We ran r²SCAN on YNi2Al2 intermetallic in I4/mmm and found that its permittivity at 633 nm (ε1) is -8.3 and its permittivity at 633 nm (ε2) is 15. When Ni4B3 (nickel boride) in Pnma is calculated with r²SCAN, the permittivity at 633 nm (ε1) is -2.4 and the permittivity at 633 nm (ε2) is 26. When Pd2Ag3 intermetallic in P4/mmm is calculated with r²SCAN, the permittivity at 633 nm (ε1) is -8.5 and the permittivity at 633 nm (ε2) is 16. When TiNi2Ga5 intermetallic in I4/mmm is calculated with r²SCAN, the permittivity at 633 nm (ε1) is 7.2 and the permittivity at 633 nm (ε2) is 28. When La2NiRhZn4 intermetallic in Amm2 is calculated with r²SCAN, the permittivity at 633 nm (ε1) is 3.1 and the permittivity at 633 nm (ε2) is 18. When Ca2Pd2ZnAl in Ibam is calculated with r²SCAN, the permittivity at 633 nm (ε1) is -10 and the permittivity at 633 nm (ε2) is 13. We ran r²SCAN on La3Pd5Ge in Imma and found that its permittivity at 633 nm (ε1) is 1.3 and its permittivity at 633 nm (ε2) is 18. We ran r²SCAN on Pt3Zn intermetallic in I4/mmm and found that its permittivity at 633 nm (ε1) is -12 and its permittivity at 633 nm (ε2) is 37. When Y2PS in R-3m is calculated with r²SCAN, the permittivity at 633 nm (ε1) is 1.1 and the permittivity at 633 nm (ε2) is 0.77. When Y4HfZn5 intermetallic in P4/mmm is calculated with r²SCAN, the permittivity at 633 nm (ε1) is 3.3 and the permittivity at 633 nm (ε2) is 18. We ran r²SCAN on AuSn intermetallic in Fddd and found that its permittivity at 633 nm (ε1) is -25 and its permittivity at 633 nm (ε2) is 21. When PtSnS3 (platinum tin sulfide) in Pnma is calculated with r²SCAN+rVV10, the permittivity at 633 nm (ε1) is 15 and the permittivity at 633 nm (ε2) is 9.6. When Ni4PtCu intermetallic in Cmmm is calculated with r²SCAN, the permittivity at 633 nm (ε1) is -16 and the permittivity at 633 nm (ε2) is 20. We ran r²SCAN on Hf7B6CN2 in Cmmm and found that its permittivity at 633 nm (ε1) is 2.7 and its permittivity at 633 nm (ε2) is 18. We ran r²SCAN on AgAu6 intermetallic in P4/mmm and found that its permittivity at 633 nm (ε1) is -13 and its permittivity at 633 nm (ε2) is 7.7. When MgNiPdAl intermetallic in F-43m is calculated with r²SCAN, the permittivity at 633 nm (ε1) is -4.6 and the permittivity at 633 nm (ε2) is 8.1.